In₆IrSe₂S (space group #1) was studied in r²SCAN+rVV10, where its nearest-neighbour In–S distance equals 2.53 angstrom, its nearest-neighbour In–Ir distance equals 2.58 angstrom and its nearest-neighbour In–Se distance equals 2.70 angstrom.
Within r²SCAN+rVV10 shifted to the HSE06 gap, RbK₂InI₄ (space group #10) is found to have a static index of refraction (electronic only) of 1.90, an optical permittivity ε_opt of 3.61, a real part of the complex refractive index at 589 nm of 1.98, a birefringence in the long-wavelength limit of 0.011, a birefringence (λ = 589 nm) of 0.013 and an Abbe coefficient of 15.
Within r2SCAN, Hf₅ZrFe₆ (space group #65) is found to have a DOS(E_F) of 0.33 per eV per atom.
Within r2SCAN, VIrCuGa (space group #216) is found to have an average Bader charge of V of 1.20 e, an average Bader charge of Ir of -1.56 e, an average Bader charge of Cu of -0.07 e and an average Bader charge of Ga of 0.42 e.